First-principles data

DFT (PBE) gives the (110) surface of BaZn in Pm-3m a surface energy of 0.42 J/m^2.

PBE-D3 gives N2 on NaF(001) at +2% strain a distance from the adsorption site of 2.69 Å and a ΔE_vac of -0.033 eV.

RPBE gives a (001)-oriented surface of IrOsThSi2 in P4/nmm a DFT-RPBE adsorption energy E_ads of N of -0.49 eV, a DFT-RPBE adsorption energy E_ads of O of -1.65 eV and a ΔE_N* − ΔE_O* (RPBE) of 1.16 eV.

PBEsol gives the (001) surface of silicon after addition of 3 Ge and 2 H and removal of 1 Si (geometry 680410) an energy relative to the starting structure of 0.07 eV.

r2SCAN+rVV10 predicts that PbCs2O2 in P21/c has a density of 6.10 g/cm^3, a decomposition energy ΔEd (compound minus competing phases) of 26 meV atom⁻¹ and a cohesive energy of the solid of 3.48 eV per atom.

r2SCAN+rVV10 predicts that a (201)-oriented surface of Rh4AcKAs4 in C2/m has a surface energy of 0.99 J/m^2.

DFT (r2SCAN) predicts that Ni2Cu2Be3Ge in P4/mmm has a formation energy per atom of -0.15 eV per atom.

DFT (r2SCAN) predicts that rubidium zirconate in Cmc21 has a formation energy per atom of -2.67 eV per atom.